Computed values

[G0W0 from HSE06] zinc-blende magnesium selenide (F4̄3m, #216): excess of the least direct gap over the band gap by G0W0 from HSE06 = 0.00 eV